{"compound": "V₃Al₃N₈", "space_group": "Pm, No. 6", "system": "(100) biaxial strain, ε = +1%", "method": "SevenNet-l3i5 (machine-learned potential)", "strain energy [meV atom⁻¹]": 1.517, "average in-plane stress (σxx + σyy)/2 (tensile > 0) [GPa]": 1.992}
{"compound": "CdBaSb₂", "space_group": "I4/mmm, No. 139", "system": "(001) biaxial strain, ε = -3%", "method": "PET-OMAD-S (machine-learned potential)", "strain energy [meV atom⁻¹]": 16.36, "average in-plane stress (σxx + σyy)/2 (tensile > 0) [GPa]": -2.971}
{"compound": "HfSnS2Se2", "space_group": "Cm", "system": "+0.8% biaxial strain in the (001) plane", "method": "DFT (PBEsol)", "strain energy [meV atom⁻¹]": 0.674, "average in-plane stress (σxx + σyy)/2 (tensile > 0) [GPa]": 0.580}
{"compound": "Cd₆SSe₂Te₃", "space_group": "Cm, No. 8", "system": "(001) biaxial strain, ε = -0.75%", "method": "PET-OMAD-S (machine-learned potential)", "strain energy [meV atom⁻¹]": 0.591, "average in-plane stress (σxx + σyy)/2 (tensile > 0) [GPa]": -0.421}
{"compound": "N-phase sodium metaniobate", "system": "(0001) biaxial strain, ε = +0.8%", "method": "WC", "strain energy [meV atom⁻¹]": 1.140, "average in-plane stress (σxx + σyy)/2 (tensile > 0) [GPa]": 1.873}
{"compound": "ZrHfCN", "space_group": "R3m, No. 160", "system": "(101̄0) biaxial strain, ε = -1.2%", "method": "CHGNet 0.3.0 (machine-learned potential)", "strain energy [meV atom⁻¹]": 3.644, "average in-plane stress (σxx + σyy)/2 (tensile > 0) [GPa]": -3.827}
{"compound": "Ti₅HfC₃N₃", "space_group": "Pm, No. 6", "system": "+3% shear, axes [001] and [010]", "method": "GFN1-xTB (tight binding)", "strain energy [meV atom⁻¹]": 3.209, "shear stress τ [GPa]": 3.479}
{"compound": "GeSi2O6", "space_group": "C222", "system": "+2.25% biaxial strain in the (001) plane, other dimensions held", "method": "DFT (PBE)", "strain energy [meV atom⁻¹]": 10.75, "average in-plane stress (σxx + σyy)/2 (tensile > 0) [GPa]": 5.226}
{"compound": "HfTiCrN₃", "space_group": "Imm2, No. 44", "system": "(001) biaxial strain, ε = -1%", "method": "PET-OMat-S (machine-learned potential)", "strain energy [meV atom⁻¹]": 2.900, "average in-plane stress (σxx + σyy)/2 (tensile > 0) [GPa]": -4.869}
{"compound": "GeSi₃O₈", "space_group": "C2/m, No. 12", "system": "(100) biaxial strain, ε = +1.5%", "method": "SevenNet-l3i5 (machine-learned potential)", "strain energy [meV atom⁻¹]": 6.023, "average in-plane stress (σxx + σyy)/2 (tensile > 0) [GPa]": 7.648}
{"compound": "marcasite FeTe2", "space_group": "Pnnm", "system": "+2% uniaxial strain along [010]", "method": "DFT (PBE)", "strain energy [meV atom⁻¹]": 5.349, "uniaxial stress (tension positive) [GPa]": 3.941}
{"compound": "wurtzite indium monoarsenide", "space_group": "P6₃mc, No. 186", "system": "(0001) in-plane biaxial strain of +2%, no out-of-plane cell relaxation", "method": "DFT (PBE)", "strain energy [meV atom⁻¹]": 8.248, "average in-plane stress (σxx + σyy)/2 (tensile > 0) [GPa]": 2.149}
{"compound": "AlZnScO₄", "space_group": "R3m, No. 160", "system": "(0001) biaxial strain, ε = -3.6%", "method": "PET-OMat-S (machine-learned potential)", "strain energy [meV atom⁻¹]": 29.07, "average in-plane stress (σxx + σyy)/2 (tensile > 0) [GPa]": -12.38}
{"compound": "tetragonal pentamolybdenum trisilicide", "system": "(110) in-plane biaxial strain of +4.5%, no out-of-plane cell relaxation", "method": "PET-OMat-S (machine-learned potential)", "strain energy [meV atom⁻¹]": 86.78, "average in-plane stress (σxx + σyy)/2 (tensile > 0) [GPa]": 19.28}
{"compound": "Ga₂InN₃", "space_group": "P3m1, No. 156", "system": "(0001) in-plane biaxial strain of +2%, no out-of-plane cell relaxation", "method": "PET-OMat-S (machine-learned potential)", "strain energy [meV atom⁻¹]": 11.11, "average in-plane stress (σxx + σyy)/2 (tensile > 0) [GPa]": 6.430}
{"compound": "TaNb₂VC₄", "space_group": "R3m, No. 160", "system": "uniaxial [0001] strain of +1%", "method": "MACE-MPA-0 (machine-learned potential)", "strain energy [meV atom⁻¹]": 1.269, "uniaxial stress (tension positive) [GPa]": 3.763}
{"compound": "Mn₆Fe₃GeSi₂", "space_group": "P3̄m1, No. 164", "system": "(0001) in-plane biaxial strain of -2.25%, no out-of-plane cell relaxation", "method": "MACE-MPA-0 (machine-learned potential)", "strain energy [meV atom⁻¹]": 12.38, "average in-plane stress (σxx + σyy)/2 (tensile > 0) [GPa]": -8.242}
{"compound": "alpha-rhombohedral elemental boron", "system": "uniaxial [11̄00] strain of -0.75%", "method": "CHGNet 0.3.0 (machine-learned potential)", "strain energy [meV atom⁻¹]": 0.011, "uniaxial stress (tension positive) [GPa]": -0.189}
{"compound": "Cd₃S₂Se", "space_group": "P3m1, No. 156", "system": "uniaxial [0001] strain of -1%", "method": "MACE-MPA-0 (machine-learned potential)", "strain energy [meV atom⁻¹]": 0.519, "uniaxial stress (tension positive) [GPa]": -0.584}
{"compound": "SnHfSi₂O₈", "space_group": "I4̄m2, No. 119", "system": "(110) in-plane biaxial strain of +3%, no out-of-plane cell relaxation", "method": "DFT (PBE)", "remark": "doubtful", "strain energy [meV atom⁻¹]": 27.37}
{"compound": "TiO2(B)", "space_group": "C2/m", "system": "+3% biaxial strain in the (001) plane", "method": "DFT-LDA", "strain energy [meV atom⁻¹]": 23.52, "average in-plane stress (σxx + σyy)/2 (tensile > 0) [GPa]": 10.35}
{"compound": "Ag₃CsO₂", "space_group": "P3̄m1, No. 164", "system": "(0001) biaxial strain, ε = -0.8%", "method": "PET-OMat-S (machine-learned potential)", "strain energy [meV atom⁻¹]": 0.541, "average in-plane stress (σxx + σyy)/2 (tensile > 0) [GPa]": -0.397}
{"compound": "Ga₂In₃As₅", "space_group": "I4̄m2, No. 119", "system": "(100) biaxial strain, ε = -1%", "method": "DFT (PBE)", "strain energy [meV atom⁻¹]": 1.932, "average in-plane stress (σxx + σyy)/2 (tensile > 0) [GPa]": -1.113}
{"compound": "AlIn₂AsSb₂", "space_group": "P3m1, No. 156", "system": "(0001) in-plane biaxial strain of +3%, no out-of-plane cell relaxation", "method": "DFT (PBEsol)", "strain energy [meV atom⁻¹]": 19.22, "average in-plane stress (σxx + σyy)/2 (tensile > 0) [GPa]": 3.132}
{"compound": "Sn₂Mn₃V₃", "space_group": "Amm2, No. 38", "system": "(001) biaxial strain, ε = +0.8%", "method": "SevenNet-l3i5 (machine-learned potential)", "strain energy [meV atom⁻¹]": 1.056, "average in-plane stress (σxx + σyy)/2 (tensile > 0) [GPa]": 1.454}
{"compound": "Eu3FeO", "space_group": "Pm-3m", "system": "-3% biaxial strain in the (110) plane", "method": "PET-OMat-S (machine-learned potential)", "strain energy [meV atom⁻¹]": 12.14, "average in-plane stress (σxx + σyy)/2 (tensile > 0) [GPa]": -2.523}
{"compound": "ZnCdO₂", "space_group": "R3m, No. 160", "system": "+1.12% shear, axes [112̄0] and [0001]", "method": "PET-OMat-S (machine-learned potential)", "strain energy [meV atom⁻¹]": 0.146, "shear stress τ [GPa]": 0.262}
{"compound": "forsterite (dimagnesium silicate)", "system": "uniaxial [100] strain of +1.6%", "method": "SevenNet-0 (machine-learned potential)", "strain energy [meV atom⁻¹]": 1.208, "uniaxial stress (tension positive) [GPa]": 2.259}
{"compound": "Fe₂BiTiO₆", "space_group": "R3, No. 146", "system": "(0001) in-plane biaxial strain of +2%, no out-of-plane cell relaxation", "method": "DFT (PBEsol)", "remark": "doubtful", "strain energy [meV atom⁻¹]": 10.17}
{"compound": "FeNi", "space_group": "P2/m, No. 10", "system": "+1.5% shear, axes [100] and [010]", "method": "EAM (force field)", "strain energy [meV atom⁻¹]": 1.894, "shear stress τ [GPa]": 3.835}
{"compound": "VTi₂HfO₈", "space_group": "P4̄m2, No. 115", "system": "(001) biaxial strain, ε = +2.4%", "method": "DFT (PBEsol)", "remark": "doubtful", "strain energy [meV atom⁻¹]": 12.30}
{"compound": "Mo₂TaB₆", "space_group": "P6/mmm, No. 191", "system": "+3% shear, axes [112̄0] and [11̄00]", "method": "PET-OMAD-S (machine-learned potential)", "strain energy [meV atom⁻¹]": 5.380, "shear stress τ [GPa]": 6.582}